First-principles data

ZrMoSeTe<sub>3</sub> (P3m1) by rev-vdW-DF2 -> mean atomic volume 26.4 Å³/atom
TaNbC (P3m1) by DFT-PBE -> unit-cell parameter a 3.129 Å, lattice constant c 4.975 Å, calculated density 11.25 g/cm³, mean nearest-neighbour (NN) spacing 2.196 Å
ZrPtS<sub>4</sub>, sheet, -1% in-plane uniaxial strain perpendicular to the shortest lattice vector by DFT-PBEsol -> E(ε) − E(0) 0.633 meV/atom, uniaxial membrane stress (negative in compression) -0.528 N/m
Ru3CN2 (Amm2) by DFT-r2SCAN -> calculated density 8.894 g/cm³, mean nearest-neighbour (NN) spacing 1.963 Å, unit-cell parameter a 2.730 Å, b-axis length 9.700 Å, lattice constant c 4.841 Å, Ru-site bond distance averaged over the first neighbor shell 2.110 Å
PbGe (F-43m), biaxial ε<sub>∥</sub> = +2.25%, (110) plane by DFT-PBE -> mean atomic volume 34.3 Å³/atom
Pd<sub>3</sub>Ga (Pm-3m) by WC -> density of states within about 0.2 eV of the Fermi energy 0.913 states/eV per atom, Fermi-surface average of v<sub>F</sub> 3.120 10⁵ m/s
ZnSb<sub>2</sub> (Pa-3) by DFT (LDA) -> density of states within about 0.4 eV of the Fermi energy 0.495 states/eV per atom
zinc-blende CdS (F-43m), uniaxial strain ε = -1.5% along [001] by DFT-r2SCAN -> computed minimum direct energy gap 1.495 eV; vs measured: unstrained CdS (sphalerite, F-43m): band gap 2.42 eV (298 K)
Ba<sub>2</sub>TiSnO<sub>6</sub> (P4/mmm), biaxial ε<sub>∥</sub> = +2%, (001) plane by DFT-r2SCAN -> unit-cell parameter a 4.156 Å, lattice constant c 8.012 Å, calculated density 6.447 g/cm³, mean nearest-neighbour (NN) spacing 2.187 Å, minimum first-shell coordination distance d<sub>min</sub> of O 1.932 Å, first-shell O bond distance (max.) 2.078 Å
GeBi<sub>2</sub>Sb<sub>2</sub>Te<sub>7</sub> (P-3m1), uniaxial strain ε = -3% along [11-20] by rev-vdW-DF2 (remark: doubtful: the gap is so narrow that the bands may be crossed or inverted) -> computed band-gap energy 0.14 eV
TiGeSi2O8 (P3m1), on the lattice of SnGeSi2O8 by DFT-r2SCAN -> mean nearest-neighbour (NN) spacing 1.681 Å, mean Ti-site bond distance (CN = 4) 1.799 Å
NbTiGe<sub>2</sub> (Pmmm) by DFT-PBEsol -> mean atomic volume 16.0 Å³/atom
CaZnC<sub>2</sub>O<sub>6</sub> (R-3) by DFT-PBEsol -> mean atomic volume 10.7 Å³/atom
Cr<sub>3</sub>GaO (Pm-3m), fixed Cr<sub>3</sub>GaN cell by DFT-PBEsol -> density of states within about 0.2 eV of the Fermi energy 0.954 states/eV per atom, G<sub>H</sub> 124.1 GPa, Hill Young's modulus E<sub>H</sub> 319.7 GPa, C11 520.8 GPa, C12 116.0 GPa, C44 88.50 GPa
SnGeSi<sub>4</sub> (P3m1), uniaxial strain ε = -1.5% along [1-100] by DFT-PBE -> unit-cell parameter a 3.996 Å, lattice constant c 9.940 Å, calculated density 3.634 g/cm³, mean nearest-neighbour (NN) spacing 2.419 Å, minimum first-shell coordination distance d<sub>min</sub> of Sn 2.528 Å, first-shell Sn bond distance (max.) 2.622 Å
Rb<sub>2</sub>Te (P6<sub>3</sub>/mmc), at 6 gigapascals by DFT-HSE06 -> computed minimum direct energy gap 3.134 eV